First-principles data

Formula	Symmetry	System	Functional	Remark	Result	experiment
Cs2RbI3	P-3m1, trigonal	-	PBEsol	without LO-TO splitting	highest zone-center phonon 83 cm⁻¹	-
NbAu3	P4/nmm	-	PET-OMat-S (machine-learned potential)	without LO-TO splitting	highest zone-center phonon 189 cm⁻¹	-
ordered Hg0.5Zn0.5S	Pna21, orthorhombic	under biaxial strain of +2% in the (001) plane, other dimensions fixed	r2SCAN	-	lowest optical phonon at the zone centre (negative if imaginary) 30.05 cm⁻¹	-
HfS2	R-3m	-	mTASK	-	calculated band gap 2.03 eV	HfS2 (hexagonal): band gap = 2.0 eV (indirect)
IrRhCdGa	F-43m, cubic	-	PBEsol	-	formation energy -0.20 eV per atom	-
Ag3AsO4	P-43n	+3% biaxial strain in the (001) plane, other dimensions held	PBEsol	without LO-TO splitting	highest zone-center phonon 711 cm⁻¹	-
KRbAg2O4	Amm2, orthorhombic	under 2.5 GPa	r2SCAN	-	volume 17.8 Å³ per atom	-
SnCd4Se5	I-4, tetragonal	(001) in-plane biaxial strain of +3%	r2SCAN	-	lattice constant a 10.16 Å; lattice constant c 5.979 Å; density 5.186 g/cm³; mean distance to the nearest neighbour 2.694 Å; shortest distance from Se to its first shell of neighbours 2.669 Å; longest distance from Se to its first shell of neighbours 2.904 Å	-
SrSn2Te3	P-3m1, trigonal	-	MACE-MPA-0 (machine-learned potential)	-	volume 34.9 Å³ per atom	-
Zn2AgGa	P4/mmm, tetragonal	-	r2SCAN	-	density 8.124 g/cm³; mean distance to the nearest neighbour 2.792 Å; lattice constant a 2.792 Å; lattice constant c 8.083 Å; mean distance from the Zn site to its 13 nearest neighbours 2.902 Å	-
Ti5TaIr2	P-4m2, tetragonal	-	HSE06	-	calculated band gap 0.00 eV	-
LuAs2P	Pm	on the lattice of LaAs2P	PBEsol	-	density of states within about 0.2 eV of the Fermi level 0.101 states/eV per atom	-